First-principles data

Crystal & Space group & Case & Functional & Remark & Result \\
\hline
ZnSr2AsP & Cmc21, orthorhombic & electron carriers & HSE06 + spin-orbit coupling & - & Seebeck coefficient at 900 K (doping 1e+18 per cm³) -555 μV/K; Seebeck coefficient at 900 K (doping 1e+19 per cm³) -361 μV/K; Seebeck coefficient at 900 K (doping 1e+20 per cm³) -190 μV/K; Seebeck coefficient at 900 K (doping 1e+21 per cm³) -81 μV/K \\
ordered Al2CSe0.5S0.5 & I-4, tetragonal & valence-band holes & HSE06 + spin-orbit coupling & - & Seebeck coefficient at 900 K (doping 1e+18 per cm³) 776 μV/K; Seebeck coefficient at 900 K (doping 1e+19 per cm³) 578 μV/K; Seebeck coefficient at 900 K (doping 1e+20 per cm³) 381 μV/K; Seebeck coefficient at 900 K (doping 1e+21 per cm³) 196 μV/K \\
Cu2ZnSiTe3S & Cm & - & r2SCAN & signs depend on the cell's orientation & piezoelectric stress coefficient (e31) 0.17 C/m²; piezoelectric stress coefficient (e32) -0.03 C/m²; piezoelectric stress coefficient (e33) 0.06 C/m²; piezoelectric stress coefficient (e35) 0.00 C/m² \\
BaAuF6 & P-1 & - & r2SCAN & - & mean phonon frequency (Ba) 91 cm-1; mean phonon frequency (Au) 168 cm-1; mean phonon frequency (F) 281 cm-1 \\
Al2SrC2 & P-3m1, trigonal & - & r2SCAN & - & mean longitudinal polar phonon 59 meV \\
CuCe3SiS7 & P63, hexagonal & at a temperature of 600 K & r2SCAN & - & frequency below which heat is carried (50%) 37 cm-1; frequency below which heat is carried (90%) 97 cm-1 \\
In2Si2O7 & C2/m & O 1s core level & HSE06 & - & binding energy from the valence band top 527.08 eV \\
Li2OHI & Pnma, orthorhombic & - & r2SCAN & - & rms displacement at 298 K (H, a) 0.258 Å; rms displacement at 298 K (H, b) 0.240 Å; rms displacement at 298 K (H, c) 0.181 Å; rms displacement at 298 K (I, a) 0.181 Å; rms displacement at 298 K (I, b) 0.189 Å; rms displacement at 298 K (I, c) 0.164 Å \\
InBiCa2O6 & P21/c, monoclinic & - & r2SCAN & - & electronic permittivity 4.65; ionic permittivity 18.1; refractive index 2.16; birefringence 0.023; reflectance below the gap 0.134; electronic polarisability 17.3 Å³ per formula unit \\
SrGe(PO4)2 & C2/c & electrons & HSE06 + spin-orbit coupling & - & Seebeck coefficient at 600 K (doping 1e+18 per cm³) -531 μV/K; Seebeck coefficient at 600 K (doping 1e+19 per cm³) -335 μV/K; Seebeck coefficient at 600 K (doping 1e+20 per cm³) -159 μV/K; Seebeck coefficient at 600 K (doping 1e+21 per cm³) -81 μV/K \\
AgCeGe & P63mc, hexagonal & at a temperature of 600 K & r2SCAN & - & lattice thermal conductivity (a) 1.5 W/(m K); lattice thermal conductivity (b) 1.5 W/(m K); lattice thermal conductivity (c) 1.3 W/(m K) \\
CrS2 & R3m & at 300 K & r2SCAN+rVV10 & - & median free path (heat carriers) 88 nm; median speed (heat carriers) 3.7 km/s; median lifetime (heat carriers) 18 ps \\